DFT results

We ran Stillinger-Weber (force field) on Hg3Zn2SeTe4 (Imm2, no. 44) and found that its shear modulus (Hill average) is 17.25 GPa, its Young's modulus (Hill average) is 46.27 GPa, its Poisson's ratio (Hill average) is 0.341, its longitudinal speed of sound in a polycrystal is 3.139 km/s, its transverse speed of sound in a polycrystal is 1.543 km/s and its elastic Debye temperature is 165.5 K.

We ran HSEsol on the intermetallic UHg2 (10-10) surface (P6/mmm, no. 191) (8.8 Å thick layer) (remark: doubtful: it includes the strain energy of another functional's geometry) and found that its surface energy is 1.2 J/m2.

When the (110) surface of Sc2HfGa (P4/mmm) (9.0 Å film) is calculated with hybrid DFT (HSE06) (remark: doubtful: it includes the strain energy of another functional's geometry), the surface energy is 1.3 J/m2.

We ran PBE0@PBE on the (11-20) facet of magnesium beryllium selenide MgBeSe2 (P3m1, no. 156) (7.8 Å thick layer) and found that its calculated smallest direct gap is 4.708 eV.

We ran DFT (LDA) on a neutral V interstitial in Ba3Hf2VO9 (P-3m1) (30-atom cell) (remark: doubtful) and found that its density of states within about 0.4 eV of the Fermi level is 0.259 states/eV per atom.

When the (100) facet of magnesium mercury telluride MgHg2Te3 (Cmc2_1, no. 36) (6.9 Å thick layer) is calculated with MACE-MPA-0 (machine-learned potential), the surface energy is 0.1 J/m2.

When the (11-20) surface of Pt2SnBi (P-6m2) (6.4 Å film) is calculated with HSE12s, the density of states within about 0.2 eV of the Fermi level is 0.434 states/eV per atom.

We ran PBEsol+DMFT on a neutral O vacancy defect (next to 2 Cr) in tungsten chromium bismuth oxide WCr2BiO8 (Cmmm, no. 65) (24-atom host supercell) and found that its largest lasting moment of a d shell in the paramagnet is 2.897 μB and its largest instantaneous moment of a d shell is 3.059 μB.

We ran SOGGA on L12 Pt3Ag (Pm-3m) (remark: doubtful) and found that its mean Fermi velocity is 3.908 10⁵ m/s.

When the sodium cadmium titanium oxide Na2CdTiO4 (I-4, no. 82) is calculated with hybrid DFT (HSE06), the calculated widest gap near the Fermi level is 4.345 eV and the calculated gap between filled and empty levels is 4.345 eV.

We ran hybrid DFT (HSE06) on neutral interstitial B in tantalum tin selenide TaSnSe2 (P6_3/mmc, no. 194) (32-atom host supercell) (remark: doubtful: the cells may differ in a second way, such as a distortion that only some of them made, so their differences needn't come from the stated change) and found that its density of states within about 0.4 eV of the Fermi level is 0.171 states/eV per atom.

When a neutral Sb vacancy defect (3-fold site) in strontium magnesium antimonide Sr2Mg2Sb3 (P-1, no. 2) (relative to the pure elements, supercell of 28 atoms) is calculated with MS0 (remark: doubtful: it includes the strain energy of another functional's geometry), the formation energy is 2.7 eV.